Simulation summary

r²SCAN predicts that Y2NiRh3Ga4 in P-4m2 has a formation enthalpy of -0.79 eV/atom.

r2SCAN+rVV10 shifted to the HSE06 gap predicts that CdS₄Tl₂U in P2/m has a calculated absorption onset relative to the band gap of 0.42 eV, an energy at which direct absorption first reaches 10 per micrometre of 2.84 eV, a linear absorption coefficient (direct transitions, 589 nm) of 0.00 per μm and a limiting efficiency of a 0.5-micrometre-thick solar cell based on the direct absorption spectrum of 11.8 %.

r²SCAN gives B₂Bi₂Rh₆Sn₃ in P6̄2m a C_abs/V of a small sphere in water (400–700 nm) of 14 μm²/μm³ and a C_abs/V of a small sphere in water (700–1350 nm) of 5.6 μm²/μm³.

r²SCAN gives Tl3HfF7 in R3m an average net Bader charge per Tl atom of 0.88 e, an average net Bader charge per Hf atom of 2.91 e and an average net Bader charge per F atom of -0.79 e.

r²SCAN predicts that Sr2MgIr2 in Immm has an unscreened Drude plasma frequency ħω_p of 3.81 eV, a smallest principal Drude plasma energy ħω_p of 2.71 eV, a position of the lowest plasmon resonance of 8.04 eV, a total solar absorptance of an opaque surface of 51 %, a VLT (10 nm film) of 36 % and a spectral width of the indefinite-permittivity range of 0.00 eV.

r2SCAN+rVV10 predicts that Cs3AcTh2Te6 in C2/m has a formation enthalpy of -1.51 eV/atom.

r2SCAN+rVV10 predicts that BeCrTe₃Tl in P2₁/m has a mean atomic volume of 27.5 Å^3/atom.

r²SCAN gives CoNiSnZr in F4̄3m (remark: metallic, and in good metals electrons carry most of the heat) a B/G ratio of 2.18, a longitudinal wave velocity of 5.27 km/s, a transverse sound velocity of 2.81 km/s, a mean sound speed of 3.14 km/s, a characteristic Debye temperature Θ of 375 K and a minimum phonon thermal conductivity of 0.97 W/mK.

r²SCAN predicts that BiLa₆Mg₅ in Cmmm has an ε2 at 0.5 eV excluding the intraband (Drude) term of 42, an ε2 at 0.75 eV excluding the intraband (Drude) term of 35, an ε2 at 1 eV excluding the intraband (Drude) term of 36, an ε2 at 1.25 eV excluding the intraband (Drude) term of 37, an ε2 at 1.5 eV excluding the intraband (Drude) term of 29 and an ε2 at 2 eV excluding the intraband (Drude) term of 19.

r²SCAN gives Ag₆Al₂Ga₃ in R3̄m a formation enthalpy of 0.02 eV/atom.

r²SCAN gives Al₂ScZr in Pmmm a modulus of the zirconium nuclear quadrupole coupling e²Qq/h of 16.6 MHz, a maximum zirconium nuclear quadrupole resonance (NQR) frequency of 4.88 MHz, a Vzz at the Al nucleus of -2.46 ×10²¹ V/m², a (Vxx − Vyy)/Vzz at the Al site of 0.01, a modulus of the aluminum nuclear quadrupole coupling e²Qq/h of 8.71 MHz and a maximum aluminum nuclear quadrupole resonance (NQR) frequency of 2.61 MHz.

r²SCAN predicts that NbPt₉Sn₂ in P4/mmm has a modulus of elasticity in shear of 67.6 GPa, a Young's modulus (Y) of 185 GPa, a Poisson ratio (ν) of 0.37, a D_calc of 17.9 g/cm^3, a bulk modulus of elasticity of 229 GPa and an elastic anisotropy index Aᵁ of 0.14.

r²SCAN gives Ga₄RuY in P2₁/m an average net Bader charge per Y atom of 1.62 e, an average net Bader charge per Ru atom of -0.97 e and an average net Bader charge per Ga atom of -0.16 e.

r2SCAN+rVV10 shifted to the HSE06 gap predicts that C₁₅H₁₆O₂S in P1̄ has an energy at which direct absorption first reaches 1 per micrometre of 2.93 eV, a calculated absorption onset relative to the band gap of 0.09 eV, an energy at which direct absorption first reaches 10 per micrometre of 2.99 eV, a linear absorption coefficient (direct transitions, 589 nm) of 0.00 per μm and a limiting efficiency of a 0.5-micrometre-thick solar cell based on the direct absorption spectrum of 5.0 %.

r²SCAN gives As₈Ni₃Zr₄ in P4̄m2 a CIE 1976 lightness of 79, a CIELAB a* (+ red, − green) of 2, a b* of 2 and a C* value in CIELAB color space of 3.

r²SCAN predicts that Ir₄Ti₃Zn in Pmma has a free-carrier plasma frequency of 3.56 eV, a square root of the mean-square Fermi velocity of 3.05 ×10⁵ m/s, a figure of merit ρ0λ of 12.7 ×10⁻¹⁶ Ω m², a smallest principal plasma frequency of 1.94 eV, a largest principal plasma frequency of 4.16 eV and a resistivity–mean free path product along the best axis of 9.54 ×10⁻¹⁶ Ω m².